Simulation summary

Q: What does r2SCAN give for a (10-10)-oriented surface of BaSr2MgSi2O8 in No. 164 (terminated by half a layer of BaMg, with 2 O and SrSiO2 beneath)?
A: The outer atoms move out from slab middle (Mg) is -0.42 Å and the outer atoms move out from slab middle (Ba) is -0.34 Å.

Q: What does r2SCAN give for a (1 1 0)-oriented surface of LaGaTiO5 in No. 15 (O-terminated, with LaGaO beneath)?
A: The outer atoms move out from slab middle (O) is -0.50 Å.

Q: What does r2SCAN give for a (1 0 0)-oriented surface of Mo2RuB2 in No. 58 (Mo-terminated, with RuB2 beneath)?
A: The outer atoms move out from slab middle (Mo) is -0.14 Å.

Q: What does r2SCAN give for the (021) surface of CuBSe2 in C2/m (ending in B over Se)?
A: The outer atoms move out from slab middle (B) is -0.30 Å.

Task: estimate the r²SCAN+rVV10 result for a (2 0 -1)-oriented surface of NbBr4 (niobium tetrabromide) in No. 12 (terminated by 3 Br, with Br beneath).
Answer: outer atoms move out from slab middle (Br) 0.02 Å

Task: estimate the r2SCAN result for a (10-11)-oriented surface of KMo6S8 in No. 148 (terminated by half a layer of K, with S beneath).
Answer: outer atoms move out from slab middle (K) -0.06 Å

Q: What does r²SCAN+rVV10 give for the (10-11) surface of Sb4Te3 in R-3m (ending in Te over Sb)?
A: The outer atoms move out from slab middle (Te) is -0.01 Å.

Q: What does r2SCAN give for the (101) surface of LaFe2Si2 in I4/mmm (ending in Si over Fe)?
A: The outer atoms move out from slab middle (Si) is -0.03 Å.

Task: estimate the r2SCAN result for a (10-10)-oriented surface of KCdZn2(BO3)2F in No. 163 (terminated by Zn2F (out of Zn2B2O2F), with 2 O, B2O2 (out of Zn2B2O2F) and 2 O beneath).
Answer: outer atoms move out from slab middle (Zn) -0.43 Å and outer atoms move out from slab middle (F) -0.37 Å

Q: What does r2SCAN give for a (0 0 1)-oriented surface of ScPtP in No. 62 (Pt-terminated, with P beneath)?
A: The outer atoms move out from slab middle (Pt) is -0.31 Å.

Task: estimate the r2SCAN result for a (1 1 0)-oriented surface of Pd3As in No. 82 (terminated by 2 Pd, with PdAs beneath).
Answer: outer atoms move out from slab middle (Pd) -0.21 Å

Q: What does r2SCAN give for a (0 0 1)-oriented surface of Cu3AsS4 in No. 121 (terminated by half a layer of Cu, with 2 S beneath)?
A: The outer atoms move out from slab middle (Cu) is -1.01 Å.

Q: What does r2SCAN give for a (0 0 1)-oriented surface of TiIrPtAl in No. 119 (terminated by half a layer of IrPt, with TiAl beneath)?
A: The outer atoms move out from slab middle (Ir) is -0.32 Å and the outer atoms move out from slab middle (Pt) is -0.26 Å.

Task: estimate the r2SCAN result for the (010) surface of Zn2SnGeN4 in Pmn21 (ending in Zn2N2 over SnGeN).
Answer: outer atoms move out from slab middle (N) -0.01 Å and outer atoms move out from slab middle (Zn) -0.27 Å

Q: What does r2SCAN give for a (1 0 0)-oriented surface of SrMgB2O5 in No. 14 (O-terminated, with O and SrB beneath)?
A: The outer atoms move out from slab middle (O) is 0.03 Å.

Task: estimate the r²SCAN+rVV10 result for a (1 0 1)-oriented surface of K2NaGaP2 in No. 72 (P-terminated, with K2NaGa beneath).
Answer: outer atoms move out from slab middle (P) -0.11 Å

Q: What does r2SCAN give for a (1 0 1)-oriented surface of La2Ni2Zn in No. 71 (terminated by half a layer of Zn, with La beneath)?
A: The outer atoms move out from slab middle (Zn) is -0.39 Å.

Q: What does r²SCAN+rVV10 give for a (0 1 0)-oriented surface of Sr3BiP in No. 62 (terminated by half a layer of SrBi, with Sr beneath)?
A: The outer atoms move out from slab middle (Sr) is 0.01 Å and the outer atoms move out from slab middle (Bi) is -0.25 Å.

Task: estimate the r2SCAN result for a (1 0 0)-oriented surface of YPtZn in No. 62 (Y-terminated, with Zn beneath).
Answer: outer atoms move out from slab middle (Y) -0.20 Å

Q: What does r2SCAN give for the (11-21) surface of Co3N in P6322 (ending in half a plane of N over 3 Co)?
A: The outer atoms move out from slab middle (N) is -0.15 Å.

Q: What does r²SCAN+rVV10 give for the (001) surface of Rb2PdSe2 in Immm (ending in Rb over PdSe2)?
A: The outer atoms move out from slab middle (Rb) is -0.23 Å.

Q: What does r²SCAN+rVV10 give for a (1 0 0)-oriented surface of Sr3InP3 in No. 62 (P-terminated, with Sr beneath)?
A: The outer atoms move out from slab middle (P) is -0.06 Å.

Q: What does r2SCAN give for a (1 1 0)-oriented surface of LuZrSb in No. 139 (terminated by half a layer of Zr, with LuSb beneath)?
A: The outer atoms move out from slab middle (Zr) is -0.21 Å.

Task: estimate the r2SCAN result for a (1 1 -2)-oriented surface of ScTi5N4 in No. 12 (ScTi5N4-terminated, with ScTi5N4 beneath).
Answer: outer atoms move out from slab middle (Sc) 0.03 Å

Task: estimate the r2SCAN result for a (0 0 1)-oriented surface of Sr6FeIr2O12 in No. 12 (terminated by 3 O, with 3 Sr beneath).
Answer: outer atoms move out from slab middle (O) 0.01 Å

Q: What does r2SCAN give for a (1 1 2)-oriented surface of MnFeAl2 in No. 139 (MnFeAl2-terminated, with MnFeAl2 beneath)?
A: The outer atoms move out from slab middle (Fe) is -0.16 Å, the outer atoms move out from slab middle (Mn) is 0.04 Å and the outer atoms move out from slab middle (Al) is 0.13 Å.

Q: What does r²SCAN+U give for a (0 1 0)-oriented surface of beta-manganese pyrovanadate (Mn-terminated, with 2 O beneath)?
A: The outer atoms move out from slab middle (Mn) is -0.25 Å.

Q: What does r2SCAN give for a (0 0 1)-oriented surface of LiBa3Ru2O9 in No. 63 (terminated by half a layer of Li, with BaO3 beneath)?
A: The outer atoms move out from slab middle (Li) is -0.54 Å.

Task: estimate the r2SCAN result for the (130) surface of Co3Ga2Ge in Cmmm (ending in half a plane of Ga2Ge over 3 Co).
Answer: outer atoms move out from slab middle (Ga) -0.20 Å and outer atoms move out from slab middle (Ge) -0.24 Å

Task: estimate the r2SCAN result for a (2 0 -1)-oriented surface of Cu5Sn2S7 in No. 5 (terminated by half a layer of Cu, with S beneath).
Answer: outer atoms move out from slab middle (Cu) -0.76 Å

Task: estimate the r2SCAN result for the (010) surface of Ba2Cu(OH)6 in P21/c (ending in H over half a plane of O4H2 and BaH).
Answer: outer atoms move out from slab middle (H) -0.33 Å

Q: What does r2SCAN give for a (1 0 3)-oriented surface of BaCr2As2 in No. 139 (Cr-terminated, with As beneath)?
A: The outer atoms move out from slab middle (Cr) is -0.19 Å.